Computed values

Task: estimate the DFT-r2SCAN result for a (110)-oriented surface of Ti2MoAu intermetallic [No. 123] (6.8 Å slab).
Answer: average DOS within approximately ±0.2 eV of the Fermi level 0.915 states/eV per atom

Q: What does DFT-HSE06 give for a (110)-oriented surface of barium yttrium molybdenum oxide (Ba2YMoO6) [No. 225] (5.9 Å slab)?
A: The average DOS within approximately ±0.2 eV of the Fermi level is 0.531 states/eV per atom.